Simulation summary

Task: estimate the HSE06, as a correction to r²SCAN+rVV10 result for the (001) surface of NaSr5Ca2MnMo7O32 (space group P-4).
Answer: IP (HSE06) 8.14 eV and EA (HSE06, most stable surface) 5.79 eV

Task: estimate the HSE06, as a correction to r²SCAN+rVV10 result for the (0001) surface plane of ZrCl2 (zirconium dichloride) (space group P6_3/mmc, no. 194).
Answer: IP (HSE06) 4.23 eV and EA (HSE06, most stable surface) 2.91 eV

Task: estimate the HSE06, as a correction to r²SCAN+rVV10 result for the (11-20) surface plane of Na2BaBi3TcO13 (space group P-3, no. 147).
Answer: IP (HSE06) 8.51 eV and EA (HSE06) 5.83 eV

Q: What does HSE06, as a correction to r²SCAN+rVV10 give for the (001) surface plane of Pr6OsBr10 (space group P-1, no. 2) (remark: 4f levels left out)?
A: The IP (HSE06) is 4.24 eV and the EA (HSE06) is 3.76 eV.

Task: estimate the HSE06, as a correction to r²SCAN+rVV10 result for the (001) surface plane of CsAl3Sb2Te2 (space group I-4m2, no. 119).
Answer: IP (HSE06) 1.94 eV and EA (HSE06) 0.12 eV

Q: What does HSE06, as a correction to r²SCAN+rVV10 give for the (100) surface plane of Zn4Ga7O4N7HF (space group Pm, no. 6)?
A: The IP (HSE06) is 8.69 eV and the EA (HSE06, most stable surface) is 6.39 eV.

Q: What does HSE06, as a correction to r²SCAN+rVV10 give for the (01-12) surface plane of Sc2Cr3O12 (scandium chromate) (space group R-3, no. 148)?
A: The IP (HSE06) is 9.25 eV and the EA (HSE06, most stable surface) is 5.50 eV.

Q: What does HSE06, as a correction to r²SCAN give for the (001) surface plane of YHfTaO6 (space group P2_1/c, no. 14) (against: SiC) (remark: about 0.5 eV less on a face of like energy)?
A: The IP (HSE06) is 8.51 eV and the EA (HSE06) is 2.54 eV.